Simulation summary

| Crystal | Symmetry | System | Functional | Remark | Result |
|---|---|---|---|---|---|
| 2-atom antimony nucleus on the clean TiN(100) surface | - | lowest total energy among the structures sampled, no cluster-surface reaction | r2SCAN+rVV10 | this method missed its lab check | energy gain per atom on clustering of isolated adatoms (positive if clustering is favorable) -0.14 eV; detachment energy of one atom to an isolated adatom -0.28 eV; energy released per atom on forming the adsorbed cluster from free gas-phase atoms (positive if exothermic) 2.54 eV |
| indium monoarsenide | P6<sub>3</sub>mc | T2-type planar fault (I3) lying on (0001), periodic images 57 Å apart | HSE06 on r2SCAN geometries | - | calculated reference band gap, defect-free bulk 0.395 eV |
| gaseous ZrCl4(py)⁺ | - | doublet, cation of: tetrachloro(pyridine)zirconium | ωB97X-D3(BJ) | - | distance from the Zr centre to the nearest ligand Cl atom 2.285 Å; longest Zr(center)–Cl(ligand) distance 2.470 Å; Zr-N internuclear distance 2.252 Å; smallest Cl–Zr–Cl bond angle 62 degrees; maximum bond angle θ(Cl-Zr-Cl) 123 degrees; Cl-Zr-N bond angle (min.) 83 degrees |
| H at the coincidence interface of Rh(111) with Ti(0001) | - | one solute atom per 1.00 nm², matched at 16:13 surface cells, rotated by 13.9°, Ti strained by 1.6% and 1.6% | GGA-PBEsol | the same calculation in r2SCAN missed its lab check; an idealized interface, with no sites tried inside the Ti; the conductor would break within itself first | Rice-Wang strengthening energy per solute atom (positive = strengthening, negative = embrittling), solute remaining on the Rh surface 0.07 eV |
| bare Ru(0001) | - | reaction Ru(dmbd)(CO)3 → Ru(dmbd)(CO)3* (between the inhibitors; Ru(dmbd)(CO)3 = tricarbonyl(2,3-dimethylbutadiene)ruthenium) at a full inhibitor layer of butanal (bound by butanal → C4H7O* + ½ H2; 3.8 per nm²), less one molecule per cell,, 1.57 nm² cell | rev-vdW-DF2//r2SCAN+rVV10 | not checked against measurements; the inhibitors move aside, over an unknown barrier | reaction energy to the adsorbed products, relative to the separated reactants -2.50 eV |
| a-InGaZnO<sub>4</sub> at a low density of 4.75 g/cm³ | - | O atom (bonded to 2 In, 1 Ga and 1 Zn; 3.10 Å from the defect) at an O vacancy holding one H (charge -1; as H on metal; the missing O was bonded to 1 In, 1 Ga and 2 Zn; nearest metals Zn at 1.7 Å, Ga at 2.0 Å, Zn at 2.3 Å, In at 2.5 Å and Zn at 3.2 Å) | r²SCAN | not checked against measurements; a learned potential made the glass; it may ionize in a larger cell; metals trap two of the electrons, and in HSE06 such forms are almost never as stable as charge +1; without the cell's charged background, about 0.2 eV higher per unit of positive charge; with the core hole its sign may differ | O 1s binding energy shift in the initial-state approximation, relative to the O mean in the pristine film 0.03 eV; initial-state ΔBE(O 1s) vs. the same atom without the defect 0.13 eV |
| h-BN-like GaN with 18.8% Ge and 6.25% compensating vacancies on the cation sublattice, constrained to be planar | - | zero external stress, random alloy modelled by one Ga<sub>36</sub>Ge<sub>9</sub>N<sub>48</sub> SQS | HSE06 on r2SCAN+rVV10 geometries | this method missed its lab check | calculated E<sub>gap</sub> (counting any defect levels) 2.5 eV |
| perovskite-structured BaTiO<sub>3</sub> | - | (111) film at +2% biaxial strain, space group Cm, pseudocubic axes a ≤ b ≤ c | GGA-PBEsol | not checked against measurements | unit-cell dimension a 4.022 Å; cell length b 4.042 Å; c 4.042 Å; cell volume divided by the number of formula units 65.68 Å3; mean metal–anion–metal bridging angle between octahedra 170.4 degrees; maximum lattice angle deviation from 90° 1.1 degrees |
| the gas-phase oxidative addition Rh(C2H4)(acac) + SiH2Cl2 → Rh(SiH2Cl)(C2H4)(acac)Cl | - | acac: acetylacetonate | transition-state theory with Eckart tunneling on ωB97M-V//ωB97X-D3(BJ) | this method missed its lab check on rates; in ωB97M-V at 300 °C it's limited by collisions, so only an upper bound; overstated, as the saddle lies below the reactants; may be far slower at low pressure | log10 P<sub>rxn</sub> (per collision, T = 100 °C, high-pressure limit) 0.0; log10 P<sub>rxn</sub> (per collision, T = 200 °C, high-pressure limit) 0.0; log10 P<sub>rxn</sub> (per collision, T = 300 °C, high-pressure limit) -0.1; log10 P<sub>rxn</sub> (per collision, T = 400 °C, high-pressure limit) -0.5 |
| an O vacancy with added S near the interface of amorphous HfO2 on amorphous In2O3 | - | 0.6 Å into the amorphous In2O3 from interface 1 | r²SCAN | one site in one model; a lower structure may be missing; includes a wider rearrangement of the stack; not checked against measurements | sulfur binding energy (positive when bound, relative to the free atom) for a charge-conserving reaction at q = +2 2.43 eV |
| gas-phase reaction CdH → Cd + H | - | - | CCSD(T)//PBE0-D3(BJ) | - | bond strength as the dissociation enthalpy at T = 298 K 67.2 kJ/mol |
| vacant O site with 2 neighboring Hf exchanged for 2 Y near the boundary between an amorphous HfO<sub>2</sub> film and the underlying amorphous InGaZnO<sub>4</sub> | - | distance from interface 1 into the amorphous HfO<sub>2</sub>: 0.0 Å | HISS | one site in one model; shallow levels aren't counted; a nearby site is lower; a lower state of another sort isn't counted; includes a wider rearrangement of the stack | charge state stable throughout the band gap of amorphous InGaZnO<sub>4</sub> 0.00 e |